Computed values

When an ultrathin sheet of Bi3SbTe4Se2 is calculated with PBE, the energy of mixing from Bi2Te2Se and Sb2Te2Se as such sheets is 4.248 meV/atom.